TASK on r2SCAN geometries run on AlN:C (P63mc, [C] = 1.3×10²¹ cm⁻³, 2.78% of Al sites), periodic array of neutral dopants, at the undoped r2SCAN lattice, site symmetry m, no spin-orbit coupling (remark: not checked against measurements) finished: CBM weight on C = 10 %, conduction-band-edge spin splitting ΔE_c (minority − majority) = 0.258 eV